First-principles data

1. TiN2O6F2 in P-3: rVV10 (remark: doubtful) mean electron effective mass 4.16 electron masses
2. Tl3Ga3SSe5 in Cm, #8: r2SCAN+D3(BJ) mean electron effective mass 0.10 electron masses
3. Cd2GeSiN4 in I-4: PBEsol+U mean electron effective mass 0.21 electron masses
4. CaNb2O6 in C2/m, #12: BEEF-vdW mean electron effective mass 1.28 electron masses
5. CsCaCO3F in P-6m2, #187: r2SCAN mean electron effective mass 0.52 electron masses
6. GaPOS3 in P1, #1: r2SCAN (remark: doubtful) mean electron effective mass 0.79 electron masses
7. In2Al3AsP4 in R3m, #160: HSE06 mean electron effective mass 0.35 electron masses
8. Ba4SSe3 in R-3m, #166: PBEsol mean electron effective mass 0.40 electron masses
9. MoTlOCl4 in C2, #5: r2SCAN+rVV10 (remark: doubtful) mean electron effective mass 4.16 electron masses
10. BaSrOsH6 in F-43m, #216: r2SCAN mean electron effective mass 0.93 electron masses
11. GaAlS3 in Cc, #9: EV93 mean electron effective mass 0.49 electron masses
12. Fr2K2OBrCl in I4mm, #107: TASK mean electron effective mass 0.43 electron masses
13. YInGe2O7 in C2, #5: r2SCAN mean electron effective mass 0.36 electron masses
14. Rb2LaBiSe4 in P2/m, #10: r2SCAN+D3(BJ)-ATM (remark: doubtful) mean electron effective mass 0.35 electron masses
15. KLiZnO2 in P3m1, #156: TM mean electron effective mass 0.31 electron masses
16. Rb5NaC2O6F2 in Pm, #6: LDA mean electron effective mass 0.56 electron masses
17. Rb2PtF4Cl2 in I4/mmm, #139: TPSS mean electron effective mass 0.80 electron masses
18. BeHgGe2P4 in I-4, #82: r2SCAN+D3(BJ) (remark: doubtful) mean electron effective mass 0.28 electron masses
19. Ca3ZnO4 in Cmmm, #65: PBEsol mean electron effective mass 0.34 electron masses
20. Cs3NaAu4 in Pm-3m, #221: mBJ mean electron effective mass 0.43 electron masses
21. AlB4P4Sb in I-4: HLE17 mean electron effective mass 0.37 electron masses
22. BeZn3S2Se2 in Cmm2, #35: r2SCAN mean electron effective mass 0.22 electron masses
23. Fr2RbBiH3F3 in Fmm2, #42: HSE12 mean electron effective mass 0.86 electron masses
24. MgHgSn2P4 in I-4, #82: HSEsol mean electron effective mass 0.10 electron masses
25. RaAlInBr6 in R3, #146: r2SCAN+D3(BJ)-ATM+SOC mean electron effective mass 1.10 electron masses
26. MgBeZn2O4 in P3m1: PBEsol+U mean electron effective mass 0.32 electron masses
27. Co3IrSb4TeSe3 in R3, #146: optB88-vdW+U mean electron effective mass 1.54 electron masses
28. Zr2PtS3Se3 in P3m1, #156: rVV10 (remark: doubtful: the gap is so narrow that the bands may be inverted) mean electron effective mass 0.60 electron masses
29. BaCa2O3 in Immm, #71: LDA mean electron effective mass 0.57 electron masses
30. CsKNa2Te2 in P4mm, #99: rSCAN mean electron effective mass 0.25 electron masses
31. Cs2Zn2SnTe4 in C2/m, #12: MS0 (remark: doubtful) mean electron effective mass 0.33 electron masses
32. Ra2SrCaBr8 in C2/m, #12: PBEsol mean electron effective mass 0.30 electron masses